Simulation summary

Q: What does r²SCAN-L give for Ru$_{Mo}$ in WC-type molybdenum phosphide (site fraction 1/27)?
A: The near-Fermi-level density of states (DOS, window half-width ≈ 0.4 eV) is 0.411 states/eV per atom.

Q: What does PET-MAD-S 1.6+D3(BJ) (machine-learned potential) give for neutral Al$_{i}$ in monoclinic Ga$_{2}$AlAs$_{3}$ (Cc, no. 9) (48 atoms per supercell, pure elements as reference)?
A: The E$_{form}$ is 2.1 eV.

Task: estimate the PBEsol result for the (100) face of tetragonal InAu$_{7}$Ge$_{2}$ (I4/mmm, no. 139) (d$_{slab}$ = 4.3 Å).
Answer: near-Fermi-level density of states (DOS, window half-width ≈ 0.2 eV) 0.291 states/eV per atom

Q: What does r2SCAN give for the (11-20) face of trigonal ordered Ba$_{0.5}$Ca$_{0.5}$AuAs (P-3m1, no. 164) (d$_{slab}$ = 6.7 Å)?
A: The vacuum work function is 3.8 eV.